Relaxed structures from a DFT study of interstitial H near the interface of Si2N2O on Si(001)

They can include metastable forms and reference structures, such as a clean host or a free molecule. Learned potentials proposed many of the starting structures, and made any amorphous part.

A periodic cell (H9N50O25Si161, net moment 1 μB), relaxed in HSE06:
245
Lattice="11.5491 0 0 0 11.5491 0 -0.0578 0.2343 28.0609" pbc="T T T"
O 7.337 7.461 0.097
N 11.325 0.227 0.171
N 3.505 3.315 0.373
Si 9.502 3.909 0.733
Si 6.541 11.491 0.676
Si 1.381 0.323 0.891
Si 5.1 3.686 0.941
Si 5.881 7.618 0.865
Si 1.365 7.752 0.917
Si 9.704 0.096 0.986
Si 10.481 7.792 1.011
Si 2.083 4.009 1.148
Si 1.899 9.795 2.037
Si 5.823 1.799 2.119
Si 9.63 5.855 2.097
Si 5.966 9.636 2.09
Si 5.588 5.698 2.195
Si 9.538 2.053 2.255
Si 9.762 9.668 2.251
Si 1.681 2.069 2.413
Si 1.934 5.966 2.369
Si 7.649 5.793 3.45
Si 3.904 9.742 3.372
Si 3.816 1.897 3.486
Si 7.638 1.973 3.595
Si 11.488 5.749 3.596
Si 7.791 9.599 3.563
Si 0.101 9.728 3.612
Si 11.372 2.022 3.743
Si 3.834 5.91 3.698
Si 3.847 3.858 4.867
Si 7.686 3.918 4.899
Si 0.003 7.739 4.902
Si 7.695 7.683 4.905
Si 3.88 7.881 4.911
Si 3.842 11.572 4.882
Si 7.713 11.559 4.904
Si 11.529 0.054 5.007
Si 11.495 3.924 5.049
Si 5.758 3.912 6.247
Si 5.774 11.584 6.249
Si 1.946 3.867 6.269
Si 9.56 3.908 6.332
Si 9.626 7.713 6.275
Si 1.938 7.758 6.261
Si 5.784 7.777 6.291
Si 1.942 11.594 6.29
Si 9.596 11.567 6.322
Si 1.942 1.967 7.647
Si 5.782 1.981 7.602
Si 1.96 5.801 7.604
Si 5.755 5.816 7.631
Si 1.919 9.667 7.643
Si 9.602 1.964 7.655
Si 9.609 5.812 7.678
Si 9.61 9.635 7.651
Si 5.787 9.695 7.652
Si 0.001 1.965 8.987
Si 3.869 1.988 8.985
Si 7.681 1.972 9.002
Si 0.032 5.767 8.972
Si 3.843 5.788 9.005
Si 7.675 5.801 9.016
Si 0.001 9.652 9.001
Si 3.852 9.678 9.002
Si 7.703 9.672 9.015
Si 0.029 7.688 10.309
Si 3.852 7.724 10.322
Si 7.68 7.733 10.34
Si 0.008 11.599 10.343
Si 3.868 11.631 10.345
Si 0.018 3.864 10.387
Si 3.844 3.871 10.403
Si 7.691 3.869 10.4
Si 7.717 11.607 10.359
Si 9.642 7.698 11.628
Si 1.938 0.111 11.695
Si 1.941 7.722 11.68
Si 5.758 7.687 11.685
Si 5.793 11.585 11.701
Si 9.648 11.625 11.713
Si 5.764 3.837 11.772
Si 1.92 3.857 11.798
Si 9.641 3.865 11.758
Si 9.642 9.629 12.935
Si 1.923 9.7 12.946
Si 5.715 9.622 12.982
Si 5.815 1.906 13.15
Si 1.942 5.833 13.096
Si 5.783 5.782 13.089
Si 9.604 5.833 13.057
Si 1.924 1.939 13.224
Si 9.706 1.954 13.172
Si 7.689 9.508 14.201
Si 3.781 9.602 14.341
Si 0.012 9.82 14.266
Si -0.025 5.989 14.39
Si 3.902 1.782 14.537
Si 7.774 1.908 14.509
Si 3.884 5.746 14.466
Si 7.703 5.747 14.463
Si 0.022 2.025 14.693
Si 7.671 11.339 15.584
Si 4.151 3.758 15.724
Si 7.613 7.718 15.731
Si -0.029 8.006 15.665
Si 0.063 4.192 15.849
Si 3.751 7.719 15.754
Si 7.901 3.866 15.896
Si 3.813 11.359 15.897
Si 11.445 11.483 15.937
Si 9.554 8.216 16.928
Si 5.862 10.645 16.892
Si 5.653 8.137 17.044
H 3.1 4.645 17.124
Si 1.804 7.897 17.125
Si 5.987 3.597 17.18
Si 9.364 11.112 17.168
Si 9.787 4.433 17.323
Si 1.824 11.115 17.265
Si 1.647 4.773 17.491
O 9.286 0.993 18.012
N 1.887 9.468 18.007
N 1.522 6.411 18.124
N 9.09 9.59 18.054
N 6.111 2.151 18.244
H 10.085 3.352 18.285
O 5.32 7.238 18.415
O 1.402 3.52 18.535
Si 9.762 6.599 18.507
N 1.918 0.673 18.608
N 6.26 4.65 18.593
Si 6.16 0.463 18.722
N 8.235 7.17 19.095
Si 1.695 2.216 19.439
Si 5.482 5.95 19.403
Si 8.837 1.451 19.49
Si 6.617 3.235 19.493
Si 8.273 8.864 19.478
N 4.839 11.221 19.6
Si 3.301 0.361 19.712
N 10.943 7.061 19.75
Si 1.627 9.486 19.712
Si 1.04 6.618 19.786
N 7.493 0.463 19.882
H 7.867 6.694 19.912
O 6.782 9.393 19.919
N 3.345 2.069 19.96
N 8.221 3.009 19.959
N 4.08 5.136 19.992
O 0.047 9.681 20.038
N 2.062 7.949 20.393
O 10.108 1.177 20.455
N 2.506 10.654 20.625
Si 4.094 3.426 20.655
Si 5.491 10.021 20.75
O 5.682 3.11 20.826
N 1.316 5.33 20.817
O 6.238 6.461 20.816
Si 10.797 8.455 20.757
N 0.792 2.492 20.965
N 9.181 8.838 20.953
Si 2.981 5.484 21.247
N 4.708 8.596 21.43
Si 7.477 0.34 21.599
Si 10.822 2.077 21.604
Si 8.41 3.266 21.672
O 10.018 3.502 21.786
Si 1.328 3.905 21.81
Si 3.063 8.15 21.83
N 3.045 3.89 21.88
N 6.004 11.145 21.989
H 7.663 4.437 22.108
Si 5.883 7.444 22.093
O 11.483 8.26 22.218
Si 2.41 10.795 22.302
N 8.682 10.988 22.371
N 8.021 1.777 22.487
N 3.054 6.594 22.52
Si 8.643 9.306 22.504
O 3.598 0.197 22.744
N 7.135 8.473 22.745
O 1.063 11.439 22.86
N 2.586 9.277 23.013
Si 5.121 0.337 23.228
N 10.731 1.431 23.223
Si 9.115 0.732 23.422
N 5.155 2.047 23.393
H 6.03 2.548 23.425
N 0.788 4.265 23.451
N 5.371 6.384 23.462
H 6.744 8.787 23.632
Si 11.068 8.097 23.774
Si 0.794 1.104 23.898
O 7.938 6.057 23.86
N 9.688 9.129 23.941
N 2.179 2.145 23.969
Si 3.765 5.98 23.993
N 10.523 6.512 23.956
Si 3.853 2.615 24.306
N 3.479 4.326 24.449
Si 11.306 5.112 24.436
Si 6.52 5.984 24.612
Si 1.875 3.698 24.69
Si 2.175 9.37 24.666
Si 9.194 5.952 24.827
N 5.405 11.37 24.822
N 0.858 8.227 24.863
N 8.508 11.593 24.925
N 9.864 4.37 25.032
H 1.749 10.704 24.967
H 5.21 10.429 25.132
O 6.548 4.5 25.26
Si 9.18 10.057 25.299
N 3.196 6.808 25.4
O 0.549 0.727 25.456
O 6.428 7.151 25.751
O 3.43 9.312 25.766
N 0.686 5.522 25.871
Si 1.504 6.988 25.875
N 4.117 2.082 25.971
Si 5.416 0.991 26.073
O 8.063 9.216 26.142
N 6.858 1.975 26.157
O 8.895 6.702 26.236
N 9.787 1.755 26.34
O 10.397 10.506 26.288
Si 8.251 1.002 26.388
N 1.631 3.24 26.352
Si 10.965 0.489 26.549
Si 9.757 3.449 26.459
Si 6.876 3.638 26.618
Si 7.684 7.722 26.603
Si 3.535 7.949 26.658
Si 2.937 2.428 27.154
Si 0.8 4.42 27.268
N 8.371 3.892 27.384
N 1.978 7.66 27.398
O 5.452 11.676 27.462
O 5.786 4.233 27.608
N 10.788 3.997 27.703
O 4.699 8.005 27.739
H 10.021 8.149 27.659
O 2.402 1.007 27.79
N 8.14 0.299 28.015

A periodic cell (H9N50O25Si161, net moment 1 μB), relaxed in HSE06:
245
Lattice="11.5491 0 0 0 11.5491 0 -0.0578 0.2343 28.0609" pbc="T T T"
O 7.344 7.481 0.101
N 11.324 0.23 0.168
N 3.503 3.321 0.37
Si 9.502 3.909 0.725
Si 6.542 11.495 0.673
Si 1.379 0.328 0.89
Si 5.098 3.689 0.937
Si 5.881 7.629 0.86
Si 1.36 7.757 0.911
Si 9.702 0.099 0.98
Si 10.476 7.798 1.008
Si 2.079 4.013 1.143
Si 1.891 9.8 2.036
Si 5.817 1.803 2.117
Si 9.623 5.859 2.089
Si 5.959 9.644 2.089
Si 5.581 5.705 2.186
Si 9.755 9.673 2.25
Si 9.531 2.057 2.25
Si 1.674 2.076 2.411
Si 1.924 5.971 2.364
Si 7.639 5.8 3.441
Si 3.896 9.749 3.37
Si 3.808 1.903 3.484
Si 7.63 1.98 3.592
Si 11.477 5.758 3.593
Si 7.782 9.607 3.561
Si 0.091 9.736 3.612
Si 11.363 2.029 3.741
Si 3.826 5.918 3.691
Si 3.834 3.867 4.863
Si 7.671 3.927 4.893
Si 7.679 7.687 4.898
Si 11.536 7.747 4.902
Si 3.866 7.887 4.907
Si 3.828 11.58 4.881
Si 7.698 11.567 4.902
Si 11.513 0.061 5.007
Si 11.48 3.933 5.046
Si 5.743 3.921 6.243
Si 5.759 11.593 6.248
Si 1.926 0.053 6.29
Si 1.931 3.877 6.265
Si 9.542 3.919 6.327
Si 9.604 7.72 6.272
Si 1.923 7.767 6.26
Si 5.769 7.784 6.289
Si 9.577 11.575 6.323
Si 1.923 1.978 7.643
Si 5.763 1.992 7.6
Si 1.94 5.81 7.603
Si 5.737 5.825 7.629
Si 9.576 9.64 7.648
Si 1.897 9.676 7.643
Si 9.58 1.978 7.651
Si 9.588 5.821 7.678
Si 5.765 9.703 7.651
Si 3.849 2.001 8.981
Si 7.66 1.986 9.002
Si 11.526 1.978 8.98
Si 0.011 5.777 8.971
Si 3.824 5.799 9.005
Si 7.654 5.812 9.017
Si 3.83 9.688 9.002
Si 7.672 9.684 9.024
Si 11.517 9.653 8.988
Si 3.839 0.097 10.342
Si 0.003 7.698 10.307
Si 3.826 7.734 10.325
Si 7.65 7.741 10.349
Si 11.508 11.601 10.318
Si -0.004 3.875 10.387
Si 3.819 3.883 10.402
Si 7.668 3.883 10.403
Si 7.683 11.626 10.366
Si 9.618 7.711 11.63
Si 1.885 0.105 11.657
Si 1.913 7.729 11.681
Si 5.726 7.699 11.697
Si 5.757 11.616 11.713
Si 9.616 11.639 11.716
Si 1.898 3.868 11.8
Si 5.736 3.86 11.775
Si 9.617 3.879 11.759
Si 9.626 9.641 12.938
Si 1.9 9.714 12.936
Si 5.7 9.647 12.979
Si 1.918 5.843 13.104
Si 5.755 5.793 13.109
Si 9.583 5.846 13.058
Si 1.852 1.918 13.177
Si 5.782 1.939 13.164
Si 9.669 1.97 13.176
Si 7.672 9.529 14.201
Si 3.766 9.646 14.32
Si 0 9.823 14.269
Si 3.815 1.654 14.442
Si 11.501 5.987 14.394
Si 7.74 1.925 14.524
Si 3.853 5.835 14.49
Si 7.682 5.773 14.463
Si -0.013 2.033 14.69
H 3.67 2.909 15.459
Si 7.666 11.355 15.589
Si 7.601 7.743 15.734
Si 3.765 7.797 15.729
Si -0.025 8.005 15.665
Si 7.819 3.89 15.894
Si 0.036 4.194 15.862
Si 3.803 11.351 15.898
Si 11.441 11.489 15.936
Si 3.87 4.409 16.335
Si 9.555 8.227 16.916
Si 5.861 10.681 16.902
Si 1.834 7.895 17.101
Si 5.654 8.164 17.06
Si 9.369 11.12 17.167
Si 5.926 3.723 17.274
Si 9.742 4.432 17.309
Si 1.825 11.116 17.263
Si 1.794 4.73 17.389
O 9.295 1 18.013
N 1.895 9.468 17.996
N 1.623 6.37 18.07
N 9.101 9.596 18.051
N 6.088 2.221 18.279
H 10.047 3.359 18.276
O 5.338 7.266 18.436
O 1.514 3.536 18.501
Si 9.768 6.598 18.48
N 1.949 0.683 18.598
Si 6.156 0.515 18.728
N 6.364 4.71 18.676
N 8.257 7.173 19.095
Si 1.742 2.231 19.422
Si 5.52 5.988 19.44
Si 8.859 1.456 19.495
Si 6.659 3.265 19.537
Si 8.295 8.866 19.479
N 4.858 11.229 19.603
Si 3.318 0.36 19.714
Si 1.089 6.593 19.724
N 10.991 7.056 19.687
Si 1.647 9.476 19.7
N 7.497 0.49 19.88
H 7.904 6.696 19.918
O 6.813 9.407 19.929
N 3.379 2.066 19.973
N 8.262 3.012 19.979
N 4.123 5.141 20.003
O 0.07 9.669 20.041
N 2.094 7.936 20.363
O 10.133 1.169 20.453
N 2.519 10.65 20.614
Si 4.127 3.425 20.671
Si 10.829 8.425 20.737
N 1.345 5.329 20.792
O 6.269 6.499 20.847
Si 5.515 10.033 20.751
N 0.814 2.503 20.936
O 5.716 3.125 20.865
N 9.213 8.817 20.949
Si 3.005 5.487 21.241
N 4.726 8.614 21.44
Si 7.495 0.353 21.597
Si 10.855 2.071 21.594
Si 8.45 3.269 21.689
O 10.059 3.499 21.791
Si 1.344 3.913 21.792
Si 3.077 8.15 21.815
N 3.061 3.894 21.879
N 6.025 11.157 21.991
H 7.711 4.447 22.123
Si 5.9 7.473 22.119
O -0.043 8.214 22.2
Si 2.423 10.792 22.291
N 8.708 10.993 22.35
N 8.045 1.782 22.496
N 3.07 6.597 22.512
Si 8.672 9.311 22.492
O 3.614 11.736 22.738
N 7.156 8.499 22.758
O 1.081 11.444 22.851
N 2.585 9.271 22.997
Si 5.133 0.338 23.229
N 10.755 1.43 23.216
Si 9.141 0.729 23.414
N 5.166 2.047 23.399
H 6.04 2.55 23.417
N 0.802 4.271 23.438
N 5.38 6.405 23.477
H 6.769 8.847 23.634
Si 11.084 8.085 23.757
Si 0.813 1.103 23.896
O 7.943 6.065 23.87
N 9.72 9.136 23.923
N 2.194 2.147 23.965
Si 3.774 5.987 23.991
N 10.525 6.507 23.954
Si 3.865 2.62 24.308
N 3.491 4.331 24.446
Si 11.311 5.107 24.425
Si 6.526 5.988 24.622
Si 1.885 3.702 24.681
Si 2.178 9.364 24.652
Si 9.202 5.949 24.832
N 5.408 11.366 24.823
N 0.867 8.218 24.851
N 8.525 11.585 24.912
N 9.87 4.364 25.025
H 1.746 10.695 24.954
H 5.189 10.43 25.133
O 6.549 4.498 25.256
Si 9.203 10.051 25.287
N 3.2 6.807 25.402
O 0.563 0.727 25.455
O 6.437 7.143 25.771
O 3.433 9.312 25.752
N 0.689 5.519 25.863
Si 1.508 6.985 25.871
N 4.123 2.085 25.972
Si 5.419 0.991 26.07
N 6.864 1.969 26.146
O 8.086 9.206 26.125
O 8.906 6.693 26.245
N 9.793 1.75 26.331
N 1.635 3.241 26.343
O 10.413 10.503 26.282
Si 8.257 0.994 26.376
Si 10.974 0.488 26.544
Si 9.762 3.444 26.452
Si 6.879 3.632 26.611
Si 7.699 7.721 26.608
Si 3.536 7.954 26.653
Si 2.939 2.431 27.151
Si 0.801 4.418 27.26
N 8.375 3.888 27.376
N 1.978 7.665 27.393
O 5.45 11.678 27.461
O 5.79 4.223 27.604
N 10.79 3.993 27.698
O 4.7 8.018 27.734
H 10.016 8.164 27.657
O 2.402 1.012 27.791
N 8.141 0.297 28.007

A periodic cell (H9N50O25Si161, charge -1), relaxed in HSE06:
245
Lattice="11.5491 0 0 0 11.5491 0 -0.0578 0.2343 28.0609" pbc="T T T"
O 7.343 7.488 0.094
N 11.326 0.229 0.163
N 3.506 3.325 0.367
Si 9.506 3.911 0.729
Si 6.544 11.5 0.676
Si 1.379 0.331 0.891
Si 5.1 3.692 0.941
Si 5.882 7.633 0.861
Si 1.36 7.76 0.91
Si 9.704 0.102 0.979
Si 10.475 7.805 1.011
Si 2.081 4.016 1.141
Si 1.891 9.805 2.038
Si 5.82 1.809 2.124
Si 9.625 5.865 2.094
Si 5.96 9.651 2.093
Si 5.584 5.713 2.191
Si 9.533 2.061 2.254
Si 9.757 9.681 2.255
Si 1.674 2.081 2.412
Si 1.922 5.975 2.366
Si 3.895 9.761 3.374
Si 3.807 1.914 3.49
Si 7.643 5.813 3.451
Si 7.633 1.992 3.6
Si 11.477 5.772 3.604
Si 7.783 9.621 3.567
Si 0.092 9.748 3.619
Si 11.365 2.042 3.748
Si 3.825 5.93 3.693
Si 3.827 0.043 4.888
Si 3.833 3.88 4.87
Si 7.674 3.939 4.904
Si 7.682 7.706 4.909
Si 11.534 7.765 4.917
Si 3.863 7.901 4.911
Si 7.7 11.58 4.913
Si 11.514 0.075 5.017
Si 11.479 3.946 5.055
Si 1.927 0.071 6.301
Si 5.758 0.061 6.257
Si 1.931 3.894 6.276
Si 5.742 3.937 6.252
Si 9.544 3.937 6.343
Si 9.604 7.749 6.294
Si 1.925 7.787 6.274
Si 5.766 7.804 6.291
Si 9.58 11.595 6.338
Si 5.764 2.009 7.612
Si 1.94 5.828 7.615
Si 5.736 5.847 7.631
Si 1.923 1.997 7.658
Si 9.582 1.995 7.671
Si 9.587 5.845 7.69
Si 1.898 9.698 7.661
Si 5.762 9.72 7.658
Si 9.577 9.672 7.683
Si -0.019 2 9.002
Si 3.85 2.023 8.997
Si 7.657 2.006 9.019
Si 0.009 5.8 8.984
Si 3.828 5.82 9.013
Si 7.648 5.832 9.023
Si 3.833 9.715 9.019
Si 7.656 9.719 9.047
Si 11.527 9.693 9.023
Si 0.003 7.723 10.323
Si 3.825 7.756 10.334
Si 3.842 0.123 10.367
Si 7.668 0.109 10.403
Si 11.515 0.091 10.369
Si -0.017 3.902 10.402
Si 3.827 3.91 10.415
Si 7.678 3.907 10.414
Si 7.643 7.763 10.351
Si 9.609 7.725 11.635
Si 9.603 0.147 11.743
Si 1.909 0.167 11.71
Si 5.723 7.728 11.708
Si 1.916 7.761 11.699
Si 5.739 0.134 11.768
Si 9.612 3.845 11.786
Si 1.896 3.899 11.798
Si 5.748 3.875 11.787
Si 9.619 9.667 12.925
Si 9.578 5.844 13.042
Si 5.696 9.682 12.984
Si 1.901 9.75 12.955
Si 5.752 5.814 13.107
Si 1.923 5.867 13.114
Si 1.939 2.002 13.23
Si 9.824 1.971 13.245
Si 5.765 2.009 13.26
Si 7.672 9.551 14.201
Si 3.772 9.707 14.339
Si -0.017 9.822 14.272
Si 11.488 6 14.385
Si 7.812 1.942 14.472
Si 3.858 5.8 14.505
Si 7.684 5.775 14.46
Si 3.824 1.99 14.689
Si 0.34 2.031 14.99
Si 7.657 11.386 15.578
Si 3.775 7.807 15.712
Si 7.601 7.752 15.718
Si -0.018 8 15.665
Si 7.822 3.876 15.882
Si -0.005 4.232 15.869
Si 3.787 11.457 15.903
H 1.613 2.012 15.96
Si 11.413 11.439 15.965
Si 3.803 3.994 16.07
Si 9.553 8.22 16.907
Si 5.841 10.692 16.874
Si 5.654 8.177 17.046
Si 1.861 7.871 17.09
Si 5.895 3.665 17.209
Si 9.349 11.104 17.159
Si 9.72 4.433 17.312
Si 1.795 4.659 17.326
Si 1.816 11.098 17.259
O 9.284 0.988 18.008
N 1.707 6.319 18.044
N 1.93 9.439 17.996
N 9.09 9.581 18.052
N 6.082 2.19 18.256
H 10.048 3.361 18.275
O 5.328 7.259 18.417
O 1.508 3.518 18.5
Si 9.763 6.583 18.462
N 1.931 0.648 18.62
N 6.301 4.683 18.618
Si 6.152 0.491 18.711
N 8.26 7.155 19.103
Si 1.733 2.207 19.409
Si 5.502 5.973 19.41
Si 8.843 1.452 19.479
Si 6.634 3.255 19.495
Si 8.298 8.85 19.473
N 11.022 7.048 19.642
N 4.858 11.214 19.601
Si 3.315 0.341 19.709
Si 1.118 6.561 19.681
Si 1.67 9.452 19.691
N 7.489 0.479 19.874
H 7.911 6.675 19.924
O 6.818 9.39 19.941
N 3.37 2.049 19.97
N 8.236 3.01 19.96
N 4.108 5.134 19.996
O 0.094 9.656 20.042
O 10.113 1.171 20.447
N 2.107 7.909 20.354
N 2.541 10.62 20.621
Si 4.115 3.416 20.652
Si 10.85 8.402 20.714
Si 5.512 10.018 20.745
O 5.705 3.119 20.838
N 1.341 5.319 20.788
O 6.257 6.473 20.825
N 0.805 2.493 20.932
N 9.234 8.801 20.937
Si 2.999 5.476 21.238
N 4.729 8.598 21.439
Si 7.488 0.338 21.585
Si 10.843 2.071 21.582
Si 8.428 3.258 21.669
O 10.037 3.494 21.782
Si 1.342 3.902 21.779
Si 3.079 8.133 21.808
N 3.058 3.881 21.874
N 6.021 11.14 21.991
H 7.689 4.43 22.118
Si 5.905 7.452 22.098
O -0.038 8.184 22.188
Si 2.425 10.774 22.29
N 8.702 10.979 22.342
N 8.035 1.769 22.484
N 3.068 6.583 22.514
Si 8.683 9.295 22.473
N 7.171 8.47 22.74
O 1.08 11.431 22.843
O 3.61 11.714 22.766
N 2.583 9.252 22.995
Si 5.136 0.323 23.23
N 10.75 1.422 23.205
Si 9.136 0.72 23.399
N 5.165 2.033 23.395
H 6.036 2.542 23.391
N 0.8 4.261 23.434
N 5.383 6.392 23.469
H 6.788 8.807 23.622
Si 11.089 8.072 23.745
Si 0.809 1.093 23.882
O 7.946 6.052 23.871
N 9.729 9.13 23.912
N 2.192 2.136 23.962
Si 3.776 5.977 23.987
N 10.526 6.499 23.954
Si 3.864 2.609 24.299
N 3.491 4.32 24.442
Si 11.313 5.099 24.423
Si 6.527 5.981 24.618
Si 2.179 9.352 24.646
Si 1.885 3.69 24.672
Si 9.204 5.941 24.835
N 0.867 8.208 24.848
N 5.42 11.36 24.828
H 1.745 10.683 24.948
N 8.529 11.581 24.905
N 9.872 4.357 25.029
H 5.201 10.425 25.14
O 6.548 4.494 25.259
Si 9.208 10.046 25.274
O 0.558 0.72 25.444
N 3.204 6.795 25.403
O 3.435 9.304 25.748
O 6.438 7.14 25.764
N 0.685 5.517 25.864
Si 1.509 6.978 25.87
N 4.123 2.08 25.968
Si 5.422 0.989 26.069
N 6.868 1.967 26.145
O 8.09 9.201 26.112
O 8.906 6.689 26.246
N 9.794 1.746 26.33
N 1.636 3.238 26.339
O 10.412 10.498 26.278
Si 8.259 0.989 26.37
Si 10.974 0.483 26.539
Si 9.764 3.439 26.456
Si 6.882 3.629 26.614
Si 7.7 7.719 26.602
Si 3.537 7.948 26.651
Si 2.942 2.433 27.148
Si 0.803 4.416 27.258
N 8.377 3.885 27.378
N 1.978 7.662 27.391
O 5.451 11.684 27.464
O 5.795 4.221 27.608
N 10.793 3.989 27.701
O 4.701 8.017 27.733
H 10.012 8.171 27.661
O 2.403 1.015 27.791
N 8.142 0.297 28.005

A periodic cell (H9N50O25Si161, charge -1), relaxed in HSE06:
245
Lattice="11.5491 0 0 0 11.5491 0 -0.0578 0.2343 28.0609" pbc="T T T"
O 7.342 7.487 0.096
N 11.329 0.228 0.165
N 3.508 3.325 0.367
Si 9.507 3.91 0.731
Si 6.544 11.499 0.677
Si 1.382 0.331 0.892
Si 5.102 3.692 0.942
Si 5.882 7.634 0.861
Si 1.363 7.76 0.91
Si 9.706 0.102 0.98
Si 10.477 7.805 1.011
Si 2.083 4.016 1.142
Si 1.894 9.805 2.038
Si 5.822 1.809 2.125
Si 9.626 5.866 2.094
Si 5.96 9.651 2.093
Si 5.584 5.713 2.192
Si 9.535 2.061 2.255
Si 9.759 9.681 2.255
Si 1.676 2.081 2.413
Si 1.925 5.976 2.367
Si 3.897 9.762 3.376
Si 3.809 1.916 3.491
Si 7.644 5.815 3.451
Si 7.635 1.993 3.601
Si 11.479 5.773 3.603
Si 7.784 9.622 3.567
Si 0.095 9.75 3.617
Si 11.367 2.043 3.748
Si 3.826 5.931 3.695
Si 3.829 0.044 4.889
Si 3.836 3.882 4.871
Si 7.675 3.941 4.904
Si 7.684 7.708 4.91
Si -0.011 7.767 4.914
Si 3.866 7.902 4.914
Si 7.701 11.581 4.914
Si 11.517 0.076 5.016
Si 11.481 3.947 5.055
Si 1.929 0.073 6.301
Si 5.76 0.063 6.258
Si 1.933 3.896 6.276
Si 5.745 3.939 6.253
Si 9.546 3.939 6.342
Si 1.926 7.79 6.274
Si 5.77 7.806 6.296
Si 9.608 7.753 6.289
Si 9.582 11.597 6.336
Si 5.764 2.011 7.613
Si 1.944 5.831 7.614
Si 5.738 5.848 7.634
Si 1.927 1.998 7.657
Si 9.581 1.997 7.669
Si 9.59 5.85 7.685
Si 1.902 9.701 7.661
Si 5.766 9.724 7.663
Si 9.579 9.674 7.681
Si -0.018 2.003 8.997
Si 3.851 2.025 9
Si 7.659 2.009 9.019
Si 0.011 5.807 8.98
Si 3.829 5.82 9.016
Si 7.655 5.839 9.021
Si 3.835 9.721 9.023
Si 11.528 9.693 9.02
Si 7.662 9.725 9.051
Si 0.01 7.726 10.325
Si 3.831 7.759 10.332
Si -0.021 0.093 10.364
Si 3.856 0.127 10.373
Si 7.648 0.116 10.408
Si -0.006 3.907 10.394
Si 3.838 3.911 10.419
Si 7.656 3.914 10.408
Si 7.647 7.768 10.353
Si 9.615 7.728 11.636
Si 9.604 0.114 11.722
Si 1.918 0.17 11.709
Si 5.726 7.732 11.709
Si 1.924 7.765 11.7
Si 5.735 0.18 11.798
Si 5.748 3.841 11.805
Si 1.901 3.904 11.796
Si 9.606 3.887 11.755
Si 9.623 9.659 12.94
Si 5.698 9.697 12.971
Si 1.911 9.754 12.956
Si 5.752 5.806 13.092
Si 1.927 5.87 13.113
Si 9.579 5.854 13.054
Si 1.839 2.006 13.227
Si 9.625 1.982 13.182
Si 5.566 2.023 13.327
Si 7.664 9.548 14.2
Si 3.784 9.707 14.339
Si -0.003 9.828 14.275
Si 11.496 5.982 14.39
Si 7.665 1.943 14.466
Si 3.866 5.812 14.5
Si 7.674 5.772 14.456
Si 11.49 2.034 14.674
Si 3.381 1.992 15.025
Si 7.661 11.385 15.574
Si 7.601 7.746 15.716
Si 3.774 7.812 15.715
Si -0.02 7.996 15.658
Si 0.017 4.172 15.844
H 2.076 1.932 15.945
Si 7.819 3.873 15.875
Si 11.441 11.497 15.932
Si 3.816 11.402 15.951
Si 3.821 4.069 16.116
Si 9.554 8.227 16.899
Si 5.873 10.669 16.893
Si 1.846 7.869 17.087
Si 5.659 8.164 17.05
Si 9.367 11.12 17.146
Si 5.908 3.675 17.22
Si 9.734 4.426 17.29
Si 1.816 4.655 17.333
Si 1.835 11.096 17.258
O 9.29 0.995 18.007
N 1.675 6.315 18.037
N 1.883 9.434 17.995
N 9.101 9.593 18.042
N 6.087 2.191 18.26
H 10.039 3.364 18.272
Si 9.768 6.587 18.45
O 5.331 7.249 18.42
O 1.507 3.512 18.499
N 1.931 0.646 18.622
N 6.319 4.684 18.632
Si 6.158 0.492 18.715
N 8.263 7.162 19.088
Si 1.734 2.204 19.411
Si 5.508 5.968 19.416
Si 8.849 1.451 19.483
Si 6.641 3.252 19.504
Si 8.303 8.856 19.464
N 11.014 7.046 19.645
N 4.861 11.214 19.603
Si 3.316 0.337 19.709
Si 1.109 6.559 19.681
Si 1.655 9.451 19.692
N 7.494 0.478 19.877
H 7.913 6.683 19.909
O 6.821 9.39 19.936
N 3.371 2.045 19.971
N 8.243 3.007 19.967
N 4.112 5.13 19.996
O 0.085 9.658 20.06
N 2.104 7.906 20.349
O 10.118 1.166 20.45
N 2.539 10.615 20.617
Si 4.118 3.412 20.654
Si 10.843 8.397 20.72
Si 5.515 10.017 20.744
O 5.708 3.115 20.844
N 1.341 5.316 20.786
O 6.263 6.473 20.83
N 0.807 2.49 20.934
N 9.227 8.797 20.936
Si 2.999 5.473 21.235
N 4.73 8.597 21.436
Si 7.492 0.338 21.589
Si 10.847 2.067 21.586
Si 8.434 3.256 21.675
O 10.043 3.49 21.788
Si 1.342 3.9 21.78
Si 3.078 8.132 21.802
N 3.058 3.88 21.873
N 6.025 11.138 21.992
H 7.695 4.429 22.122
Si 5.905 7.452 22.101
O -0.042 8.172 22.19
Si 2.425 10.771 22.287
N 8.706 10.977 22.344
N 8.038 1.767 22.489
N 3.07 6.581 22.51
Si 8.681 9.293 22.474
N 7.168 8.472 22.743
O 1.083 11.431 22.842
O 3.612 11.709 22.761
N 2.58 9.248 22.991
Si 5.137 0.319 23.229
N 10.753 1.419 23.209
Si 9.138 0.717 23.403
N 5.166 2.03 23.395
H 6.038 2.537 23.392
N 0.801 4.26 23.435
N 5.383 6.391 23.471
H 6.781 8.817 23.62
Si 11.087 8.068 23.748
Si 0.812 1.09 23.885
O 7.946 6.051 23.874
N 9.729 9.127 23.913
N 2.194 2.134 23.963
Si 3.776 5.976 23.985
N 10.524 6.495 23.959
Si 3.866 2.607 24.3
N 3.492 4.318 24.441
Si 11.313 5.095 24.426
Si 6.526 5.981 24.62
Si 2.179 9.348 24.643
Si 1.886 3.688 24.673
Si 9.203 5.936 24.838
N 0.867 8.205 24.848
N 5.42 11.358 24.828
H 1.745 10.68 24.944
N 8.53 11.578 24.908
N 9.873 4.353 25.03
H 5.201 10.423 25.141
O 6.548 4.493 25.26
Si 9.209 10.043 25.276
O 0.562 0.716 25.446
N 3.204 6.794 25.401
O 3.435 9.302 25.744
O 6.438 7.139 25.767
N 0.686 5.514 25.866
Si 1.51 6.976 25.87
N 4.126 2.08 25.969
Si 5.424 0.988 26.069
N 6.87 1.965 26.145
O 8.092 9.197 26.114
N 9.796 1.743 26.331
N 1.638 3.236 26.34
O 8.905 6.684 26.25
O 10.415 10.495 26.278
Si 8.261 0.987 26.372
Si 10.977 0.48 26.54
Si 9.766 3.435 26.458
Si 6.884 3.628 26.615
Si 7.7 7.717 26.604
Si 3.538 7.946 26.649
Si 2.944 2.432 27.149
Si 0.804 4.414 27.259
N 8.379 3.882 27.38
N 1.98 7.662 27.39
O 5.452 11.683 27.465
O 5.797 4.221 27.61
N 10.794 3.987 27.703
O 4.701 8.017 27.732
H 10.013 8.171 27.661
O 2.406 1.015 27.793
N 8.143 0.296 28.006
